Simulation summary

Within harmonic transition-state theory on rev-vdW-DF2, the reaction HCOOH* → HCOO* + H* on Ru(0001) precovered with 1.3 dmpd per nm² (1.59 nm² cell, dmpd: 2,4-dimethylpentadienyl) (remark: this method missed its lab check on clean surfaces' barriers; any barrier to entering the layer is left out) is found to have a log10 of the reactive sticking coefficient at 300 °C, neglecting site blocking by the layer of 0.0.

Within harmonic transition-state theory on optB88-vdW//rev-vdW-DF2, SiH3Cl* → SiH3* + Cl*, Co/Si-terminated CoSi(100), 1.3 iPr-amd nm⁻² precoverage (1.56 nm² cell, iPr-amd: N,N'-diisopropylacetamidinate) (remark: the same calculation in rev-vdW-DF2 missed its lab check on clean surfaces' barriers; the barrier may be too high, as the path starts above the reactants' lowest state) is found to have a log10 of the reverse rate constant in s⁻¹ at 300 °C, per site at unit coverages of 5.7 and a log10 of the reactive sticking coefficient at 300 °C, neglecting site blocking by the layer of 0.0.

A surface Ge atom (bonded to 3 Ge, and to C of the adsorbate; 0.4 Å below the adsorbate-free surface's top heavy atom) beside reacted AlEt3 (split into C4H10Al (on Ge) and C2H5 (on Ge)) on clean Ge(100)-p(2×2) with buckled dimers (adsorption density 0.78 nm⁻²) was studied in r2SCAN ΔSCF on r2SCAN+rVV10 geometries (remark: its lab check passed, but had no case like this; a 3p hole stands in for the 3d one; other products may be lower), where its EB(Ge 3d5/2) (adsorbate-free surface E_vac = 0, calibrated to one experimental line) equals 33.71 eV, its Ge 3d5/2 chemical shift referenced to the substrate's own Ge 3d5/2 line equals -0.09 eV, its Ge 3d5/2 BE shift from the substrate line (initial-state part only) equals -0.25 eV and its Ge 3d5/2 final-state shift vs. the substrate line equals 0.16 eV.

*CH3CHCH → *CH3CCH + *H over Ir(100) was studied in harmonic transition-state theory on r2SCAN+rVV10//rev-vdW-DF2 (remark: the same calculation in rev-vdW-DF2 missed its lab check on barriers), where its log10(k1/s⁻¹), forward step, T = 200 °C equals 13.0, its log10(k1/s⁻¹), forward step, T = 300 °C equals 13.1, its log10(k1/s⁻¹), forward step, T = 400 °C equals 13.1 and its log10 of the reverse rate constant in s⁻¹ at 300 °C, per site at unit coverages equals 3.3.

Within PBEsol (partly with r2SCAN force constants) + T-matrix and Boltzmann transport, a substitutional La impurity at the Be site in alpha-BeO (charge state +1, free-carrier scattering neglected, directionally averaged) (remark: the same calculation in r2SCAN missed its lab check on dopants that give free carriers; the defect's scattering is probably a little low) is found to have a defect density threshold for 10% suppression of κph at T = 300 K of 3e+18 per cm³ and a defect density threshold for 50% suppression of κph at T = 300 K of 4.2e+19 per cm³.

Within LAK on r2SCAN geometries, an O atom (bonded to 3 Zn; 2.80 Å from the defect) at an O vacancy holding one H (charge -1; as H on metal; the missing O was bonded to 1 Ga and 3 Zn; nearest metals Zn at 1.5 Å, Ga at 1.7 Å, Zn at 2.0 Å, Zn at 2.3 Å and Ga at 3.4 Å) in amorphous In-Ga-Zn oxide (In:Ga:Zn = 1:3:6) (remark: such values missed their lab check; a learned potential made the glass; metals trap two of the electrons, and in HSE06 such forms are almost never as stable as charge +1) is found to have a ¹⁷O quadrupolar coupling constant C_Q of 4.16 MHz.

Within HSE, interstitial O near the interface of amorphous Al2O3 on amorphous InGaZn4O7 (5.1 Å into the amorphous Al2O3 from interface 1, bonded to 3 Al at charge 0, bonded to 3 Al at charge -2, Fermi level at the VBM of amorphous InGaZn4O7, against O2 molecules) (remark: one site in one model; not converged with the cell's size; not checked against measurements) is found to have a defect formation energy E_f for q = -2 of 5.13 eV.

Within rev-vdW-DF2, SiHCl3(ads) → SiCl3(ads) + H(ads) on WSi2(112) (tetragonal, Si termination, F precoverage 14.5 nm⁻²) (surface cell area 1.24 nm²) (remark: this method missed its lab check on clean surfaces' barriers; the surface itself rearranges; the layer rearranges into a lower form than its reference; the layer has a lower arrangement that the search missed; counts from the reactant's rearranged layer; may include a further rebuilding of the surface; the barrier may be too low, as DFT didn't follow the whole path) is found to have an energy barrier for the surface reaction from the adsorbed initial state of 1.75 eV.

a freestanding (112)-oriented tetragonal Hf0.5Zr0.5O2 (P42/nmc) thin film with a thickness of 8 cation layers (bare slab biaxially strained by -1.5%, Hf and Zr on alternating cation planes, indices based on a 3.6 × 3.6 × 5.2 Å unit cell) was studied in r2SCAN+rVV10 (remark: not checked against measurements), where its interlayer separation Δz between cation planes 1 and 2 (plane 1 at the surface, two-face average) equals 1.583 angstrom, its interlayer separation Δz between cation planes 2 and 3 (plane 1 at the surface, two-face average) equals 1.970 angstrom, its interlayer separation Δz between cation planes 3 and 4 (plane 1 at the surface, two-face average) equals 1.934 angstrom and its interlayer separation Δz between cation planes 4 and 5 (plane 1 at the surface, two-face average) equals 1.791 angstrom.

Within r2SCAN+rVV10, the reaction Te(C2H5)2(g) → TeC2H5* + C2H5* (dissociative adsorption; TeC2H5 goes to the Sb atom and C2H5 to the Ga atom) at two bonded surface atoms (bare Ga and bare Sb) on clean (110) surface of GaSb (1.58 nm² surface cell) is found to have a Bader charge of reacting Sb (TS) of -0.32 e, a Bader charge of reacting Ga (TS) of 0.44 e, a Bader charge of reacting Te (TS) of 0.17 e and a Bader charge of reacting C (TS) of -0.27 e.

An O atom (bonded to 2 In and 1 Ga; 2.89 Å from the defect) at an O vacancy holding two H (charge 0; as two H on metals; the missing O was bonded to 4 In; nearest metals In at 2.2 Å, In at 2.2 Å, In at 2.3 Å, In at 2.4 Å and Ga at 3.7 Å) in amorphous In-Ga oxide (In:Ga = 2:1) was studied in r²SCAN (remark: not checked against measurements; a learned potential made the glass; with the core hole its sign may differ), where its initial-state O 1s core-level shift (CLS) from the mean O binding energy in the defect-free film equals 0.06 eV and its O 1s binding energy shift without final-state effects, relative to the same atom in the absence of the defect equals 0.07 eV.

An O atom (bonded to 2 Ga and 1 Zn; 2.49 Å from the defect) at interstitial H (charge -1; as a hydroxyl; nearest metals Ga at 2.4 Å, Ga at 2.5 Å, Ga at 2.9 Å, Ga at 3.0 Å and Ga at 3.2 Å) in a-Ga-Zn-O (cation ratio Ga:Zn = 5:1) was studied in r²SCAN (remark: such values missed their lab check; a learned potential made the glass; metals trap two of the electrons; includes a lasting rearrangement of the glass), where its ¹⁷O quadrupolar coupling constant C_Q equals 4.53 MHz and its η (EFG) equals 0.77.

A F–vacancy defect pair (F_i–v_Si) in 4H-SiC (hexagonal Si site, spin moment 1 μB in charge state 0 and 2 μB in charge state -1) was studied in HISS (remark: the spin is unsure; may be a broken-symmetry spin state; such values missed their lab check), where its relaxation energy in charge state 0, from the equilibrium geometry of charge state -1 equals 0.54 eV, its electron–phonon coupling strength (Huang–Rhys factor) in charge state 0, from the geometry of charge state -1 equals 11, its 1D effective phonon energy ħΩ, charge 0, 0/-1 CCD equals 43 meV, its relaxation energy in charge state -1, from the equilibrium geometry of charge state 0 equals 0.38 eV, its electron–phonon coupling strength (Huang–Rhys factor) in charge state -1, from the geometry of charge state 0 equals 8.2 and its 1D effective phonon energy ħΩ, charge -1, 0/-1 CCD equals 39 meV.

Within HSE, a vacancy–F defect pair (v_Mg–F_O) in MgO (Fm-3m) (charge 0, spin 1/2, about C4v symmetry, nucleus: O with 6 Mg at 2.08 to 2.14 Å, 2.94 Å from the atom with the most spin, mean of 4 alike) (remark: HSE06, which gave the structure, may spread the hole too far) is found to have a PAW-sphere p spin population of the atom of 0.024 electrons.

AlN (wurtzite, overall cation-site occupancy: Mg 25%, Zr 25%, dopants only in every other basal plane) (Al24Mg12Zr12N48 cell at zero stress, uniform ferroelectric switching through the h-BN-like structure) was studied in r2SCAN+rVV10 (remark: this method missed its lab check; real films switch at far lower fields), where its Ec (intrinsic, max. path slope, forward) equals 10.8 MV/cm and its theoretical intrinsic coercivity from the steepest slope of the polarization-reversal path, backward equals 10.9 MV/cm.

Within LAK on r2SCAN geometries, a Zn atom (bonded to 5 O; 3.72 Å from the defect) at an O vacancy (charge +2; the missing O was bonded to 4 In; nearest metals In at 2.3 Å, In at 2.7 Å, In at 2.7 Å, In at 2.8 Å and In at 3.4 Å) in amorphous In-Zn oxide (In:Zn = 5:1) (remark: such values missed their lab check; a learned potential made the glass) is found to have a ⁶⁷Zn quadrupole coupling C_Q (eQV_zz/h) of 12.5 MHz.